Calculated properties

We ran r²SCAN+SOC on a neutral Mg-on-Sn antisite defect (MgSn) in magnesium yttrium tin nitride Mg2YSnN in P4/mmm, no. 123 (supercell size: 30 atoms) and found that its density of states within about 0.4 eV of the Fermi level is 0.162 states/eV per atom. We ran PBEsol on the Hf-Zr-Ag-Au compound Hf4Zr8AgAu3 in I4/mmm, no. 139 and found that its density of states within about 0.4 eV of the Fermi level is 0.828 states/eV per atom and its energy of mixing from HfZr2Ag and HfZr2Au in the P4/mmm structure is -1.246 meV/atom. When the iridium nickel indium carbide Ir2Ni4In2C in P4/mmm, no. 123 is calculated with HSE06, the density of states within about 0.4 eV of the Fermi level is 0.242 states/eV per atom. We ran rev-vdW-DF2 on Cu2VSe4 in P-42m and found that its density of states within about 0.4 eV of the Fermi level is 0.661 states/eV per atom. We ran SCAN on the cobalt zirconium germanide Co2ZrGe2 in Fmmm, no. 69 and found that its density of states within about 0.4 eV of the Fermi level is 0.567 states/eV per atom. We ran r²SCAN+rVV10 on VIr3 in Pm-3m and found that its density of states within about 0.4 eV of the Fermi level is 0.578 states/eV per atom. When a neutral Al vacancy (site 3 of 3) in TiRh4Al5 in P4/mmm (40-atom cell) is calculated with PBEsol, the density of states within about 0.4 eV of the Fermi level is 0.394 states/eV per atom. We ran r2SCAN on Nb replacing Pt (NbPt) (11-fold site) in platinum germanide Pt2Ge in P31m, no. 157 (sublattice concentration 1/18) and found that its density of states within about 0.4 eV of the Fermi level is 0.316 states/eV per atom. We ran OFR2 on a neutral Se vacancy (VSe) (site 5 of 5) in zirconium tantalum platinum selenide ZrTa2Pt2Se10 in P-3m1, no. 164 (supercell size: 45 atoms) and found that its density of states within about 0.4 eV of the Fermi level is 0.346 states/eV per atom. When ordered Ti4InN2Se0.5S0.5 in Imm2, no. 44 is calculated with HSE06, the density of states within about 0.4 eV of the Fermi level is 0.402 states/eV per atom. When a neutral Sn vacancy (VSn) (site 1 of 2) in La-Co-Sn compound La9Co2Sn3 in P-3m1, no. 164 (supercell size: 28 atoms) is calculated with HSE06, the density of states within about 0.4 eV of the Fermi level is 0.825 states/eV per atom. When the barium scandium zirconium oxide Ba3Sc2ZrO9 in P-3m1, no. 164 is calculated with LDA, the density of states within about 0.4 eV of the Fermi level is 0.791 states/eV per atom. When a neutral Se vacancy (VSe) (next to 4 In) in ordered Sn0.5Ge0.5In2Se4 in R3m, no. 160 (supercell size: 28 atoms) is calculated with r2SCAN, the density of states within about 0.4 eV of the Fermi level is 0.121 states/eV per atom. We ran PBEsol on a neutral Ir vacancy (VIr) (site 1 of 3) in ordered YIr2Ge1.5Si0.5 in P-4m2, no. 115 (supercell size: 30 atoms) and found that its density of states within about 0.4 eV of the Fermi level is 0.507 states/eV per atom. We ran HISS on Ni replacing Co (NiCo) in Mg-Ta-Ru-Co compound MgTaRuCo in F-43m, no. 216 (sublattice concentration 1/8) and found that its density of states within about 0.4 eV of the Fermi level is 0.185 states/eV per atom. When the Ba-Zn compound Ba2Zn in I4/mmm, no. 139 is calculated with r²SCAN+rVV10+SOC, the density of states within about 0.4 eV of the Fermi level is 0.909 states/eV per atom. We ran PBEsol on full-Heusler MgPd2Sb and found that its density of states within about 0.4 eV of the Fermi level is 0.321 states/eV per atom. We ran r²SCAN+rVV10 on Si replacing Ga (SiGa) in Mg-La-Pd-Ga compound MgLaPd2Ga in I-4m2, no. 119 (sublattice concentration 1/5) and found that its density of states within about 0.4 eV of the Fermi level is 0.567 states/eV per atom. When the Rh-Pd compound RhPd3 in I4/mmm, no. 139 is calculated with r2SCAN, the density of states within about 0.4 eV of the Fermi level is 1.151 states/eV per atom, the spin polarisation near the Fermi level is -24.10 % and the largest spin moment on one atom is 1.311 μB. We ran r2SCAN on Hf replacing Ti (HfTi) (site 2 of 4) in Ti-Nb-Zn compound Ti9NbZn2 in P4/mmm, no. 123 (sublattice concentration 1/18) and found that its density of states within about 0.4 eV of the Fermi level is 1.214 states/eV per atom. When ordered Hf0.5Ti0.5Te2 in Imma, no. 74 is calculated with PBEsol, the density of states within about 0.4 eV of the Fermi level is 0.431 states/eV per atom. We ran HSEsol on a neutral Sr vacancy (VSr) in Sr-Mg-Pd compound SrMg2Pd in Cmcm, no. 63 (supercell size: 32 atoms) and found that its density of states within about 0.4 eV of the Fermi level is 0.446 states/eV per atom. When Zr replacing Y (ZrY) (14-fold site) in Y-Ru-In compound Y6RuIn2 in P31m, no. 157 (sublattice concentration 1/18) is calculated with HSE06, the density of states within about 0.4 eV of the Fermi level is 0.900 states/eV per atom. We ran r²SCAN+SOC on vanadium replacing Ta in Ta-Pd compound Ta2Pd3 in I4/mmm, no. 139 (sublattice concentration 1/10) and found that its density of states within about 0.4 eV of the Fermi level is 0.690 states/eV per atom. We ran PBEsol on a neutral Ni self-interstitial (Ni_{i}) in cobalt nickel selenide Co5NiSe8 in I-4m2, no. 119 (supercell size: 28 atoms) and found that its density of states within about 0.4 eV of the Fermi level is 0.544 states/eV per atom. When the Sc-W compound ScW5 in C2/m, no. 12 is calculated with PBEsol, the density of states within about 0.4 eV of the Fermi level is 0.691 states/eV per atom. We ran GFN1-xTB (tight binding) on a neutral S-on-Ti antisite (next to 6 S) in Ti2Pt3S5Se5 in P3m1 (45-atom cell) and found that its density of states within about 0.4 eV of the Fermi level is 0.684 states/eV per atom. We ran OFR2 on the Cu-Al compound Cu2Al3 in P-3m1, no. 164 and found that its density of states within about 0.4 eV of the Fermi level is 0.252 states/eV per atom. When In2Au4SbBi in I4/mmm is calculated with HSE06, the density of states within about 0.4 eV of the Fermi level is 0.337 states/eV per atom. We ran HSE06 on YSc3Sb3Te in Amm2 and found that its density of states within about 0.4 eV of the Fermi level is 0.252 states/eV per atom. When the Y-Ru-Ni compound Y3Ru2Ni in P4/mmm, no. 123 is calculated with r2SCAN, the density of states within about 0.4 eV of the Fermi level is 0.490 states/eV per atom, the shear modulus (Hill average) is 48.57 GPa, the Young's modulus (Hill average) is 126.6 GPa, the elastic constant C11 is 203.6 GPa, the elastic constant C12 is 60.13 GPa and the elastic constant C13 is 62.66 GPa. We ran rev-vdW-DF2 on a neutral Y-on-Pt antisite defect (YPt) in Y-Pt-Bi compound Y2Pt2Bi in P4/mbm, no. 127 (supercell size: 30 atoms) (remark: doubtful) and found that its density of states within about 0.4 eV of the Fermi level is 0.485 states/eV per atom.